Formula & Space group & Functional & Result & measured \\
\hline
Y2NiZnSi2 & P-6m2, #187 & r2SCAN meta-GGA & volumetric mass density 5.25 g/cc; energy above the convex hull of competing phases 19 meV/atom; cohesive energy per atom 4.72 eV atom⁻¹; total DOS at the Fermi energy 0.61 per eV per atom & - \\
La2RuAu & Amm2, #38 & r2SCAN meta-GGA & volumetric mass density 9.30 g/cc; energy above the convex hull of competing phases 3 meV/atom; cohesive energy per atom 4.97 eV atom⁻¹; total DOS at the Fermi energy 0.49 per eV per atom & - \\
BaZnAsF & P4/nmm, #129 & r2SCAN meta-GGA & volumetric mass density 5.69 g/cc; energy above the convex hull of competing phases -24 meV/atom & - \\
Pb2La4I3 & P-3m1, #164 & r2SCAN+rVV10 & volumetric mass density 6.51 g/cc; energy above the convex hull of competing phases 14 meV/atom; cohesive energy per atom 4.31 eV atom⁻¹; total DOS at the Fermi energy 0.28 per eV per atom & - \\
SnSiTe3 & C2/m, #12 & r2SCAN+rVV10 & volumetric mass density 5.38 g/cc; energy above the convex hull of competing phases 87 meV/atom; cohesive energy per atom 3.26 eV atom⁻¹ & - \\
α-ZnP2 & P43212 & r2SCAN+rVV10 & volumetric mass density 3.62 g/cc; energy above the convex hull of competing phases -107 meV/atom; cohesive energy per atom 3.24 eV atom⁻¹ & density = 3.51 g/cm³ (tetragonal) \\
BaAg8Al4 & I4/mmm, #139 & r2SCAN meta-GGA & volumetric mass density 7.53 g/cc; energy above the convex hull of competing phases 33 meV/atom; cohesive energy per atom 3.17 eV atom⁻¹; total DOS at the Fermi energy 0.33 per eV per atom & - \\
L21 Pd2MnIn & - & r2SCAN meta-GGA & volumetric mass density 9.80 g/cc; energy above the convex hull of competing phases -4 meV/atom; cohesive energy per atom 4.02 eV atom⁻¹; total DOS at the Fermi energy 0.41 per eV per atom & - \\
chalcopyrite AgInS2 & I-42d & r2SCAN+rVV10 & volumetric mass density 4.91 g/cc; energy above the convex hull of competing phases -10 meV/atom; cohesive energy per atom 3.55 eV atom⁻¹ & density = 5 g/cm³ (chalcopyrite, X-ray) \\
wolframite-type magnesium molybdate & - & r2SCAN meta-GGA & volumetric mass density 4.70 g/cc; energy above the convex hull of competing phases -41 meV/atom; cohesive energy per atom 5.59 eV atom⁻¹ & - \\
Y2In & P63/mmc, #194 & r2SCAN+rVV10 & volumetric mass density 5.76 g/cc; energy above the convex hull of competing phases -4 meV/atom; cohesive energy per atom 4.28 eV atom⁻¹; total DOS at the Fermi energy 0.82 per eV per atom & - \\
La5Se4Br & R-3m & r2SCAN+rVV10 & volumetric mass density 6.42 g/cc; energy above the convex hull of competing phases 23 meV/atom; cohesive energy per atom 5.44 eV atom⁻¹; total DOS at the Fermi energy 0.59 per eV per atom & - \\
barium metavanadate & C222, #21 & r2SCAN meta-GGA & volumetric mass density 3.92 g/cc; energy above the convex hull of competing phases -14 meV/atom; cohesive energy per atom 6.00 eV atom⁻¹ & - \\
CdUO4 & R-3m & r2SCAN meta-GGA & volumetric mass density 9.12 g/cc; cohesive energy per atom 5.62 eV atom⁻¹ & - \\
Ce3Pd5Si & Imma, #74 & r2SCAN meta-GGA & volumetric mass density 8.90 g/cc; energy above the convex hull of competing phases -7 meV/atom; cohesive energy per atom 4.99 eV atom⁻¹; total DOS at the Fermi energy 0.80 per eV per atom & - \\
Ta3Cr8Al & P3m1 & r2SCAN meta-GGA & volumetric mass density 10.18 g/cc; energy above the convex hull of competing phases 148 meV/atom; cohesive energy per atom 4.54 eV atom⁻¹; total DOS at the Fermi energy 0.51 per eV per atom & - \\
Li2Cu3Si & R-3m & r2SCAN meta-GGA & volumetric mass density 4.88 g/cc; energy above the convex hull of competing phases -7 meV/atom; cohesive energy per atom 3.45 eV atom⁻¹; total DOS at the Fermi energy 0.36 per eV per atom & - \\
CuScSeS & P3m1 & r2SCAN meta-GGA & volumetric mass density 4.62 g/cc; energy above the convex hull of competing phases 15 meV/atom; cohesive energy per atom 4.73 eV atom⁻¹ & - \\
CrVO4 & C2/m & r2SCAN+U & volumetric mass density 4.08 g/cc; energy above the convex hull of competing phases 31 meV/atom & - \\
TlYS2 & R-3m & r2SCAN+rVV10 & volumetric mass density 5.76 g/cc; cohesive energy per atom 4.95 eV atom⁻¹ & - \\
germanium nitride & P31c, #159 & r2SCAN meta-GGA & volumetric mass density 5.20 g/cc; energy above the convex hull of competing phases -130 meV/atom; cohesive energy per atom 4.53 eV atom⁻¹ & density = 5.25 g/cm³ (α) \\
Hf3Co2In3 & P-62m, #189 & DFT (PBEsol) & volumetric mass density 11.53 g/cc; energy above the convex hull of competing phases 13 meV/atom; total DOS at the Fermi energy 0.48 per eV per atom & - \\
HfMoGe & Pnma, #62 & r2SCAN meta-GGA & volumetric mass density 11.25 g/cc; energy above the convex hull of competing phases -41 meV/atom; cohesive energy per atom 5.88 eV atom⁻¹; total DOS at the Fermi energy 0.36 per eV per atom & - \\
BaSrLuBiO6 & Pc & r2SCAN meta-GGA & volumetric mass density 7.79 g/cc; energy above the convex hull of competing phases 12 meV/atom; cohesive energy per atom 5.41 eV atom⁻¹ & - \\